Ta3W (Immm), +5.4% shear strain between [100] and [010] | r2SCAN | computed band gap E_g 0.00 eV
CsNa2VSe4 (I-42m) | HSE06 | computed band gap E_g 2.03 eV
TiMnFe2 (P4/mmm) | PBEsol | computed band gap E_g 0.00 eV
intermetallic PdAgZnAl (#216) | HSE06 | computed band gap E_g 0.00 eV
Zr2SiGe3 (#5) | r2SCAN | computed band gap E_g 0.00 eV
C2N2S (#61) | RS-DDH | computed band gap E_g 6.53 eV
LuCuO3 (lutetium copper oxide) (#221), using the LaCuO3 cell parameters | LDA (VWN) | computed band gap E_g 0.00 eV
VGa2 (Fddd) | LDA | computed band gap E_g 0.00 eV
In4GaAsSb4 (#44), biaxial ε_∥ = +1.6%, (001) plane | HSE06 | computed band gap E_g 0.00 eV
SnMg3O4 (tin magnesium oxide) (#166) | HSE06 | computed band gap E_g 0.85 eV
CuCdHgGaSe4 (I-4) | B1WC | computed band gap E_g 0.74 eV
purple plague (AuAl2) (#225), ε_[110] = +2%, uniaxial | HSE12 | computed band gap E_g 0.00 eV [observed: unstrained AuAl2 (Fm-3m): band gap 0 eV (a metal, no gap)]
CaB2O4 (#66) | DSH | computed band gap E_g 9.55 eV
Ti5Ir6Al (Immm) | optB88-vdW | computed band gap E_g 0.00 eV
Ni2SiO4 (Fd-3m) | HSE06 | computed band gap E_g 4.61 eV
K2PdO2 (Cmc21) | HSE06 | computed band gap E_g 3.29 eV